Q: What does scalar-relativistic MP2 give for the isolated neutral Cs–Re diatomic system (lowest state found, referenced to the free atoms) (remark: not checked against measurements)?
A: The interaction energy (1.1 Å apart) is 213.9 eV.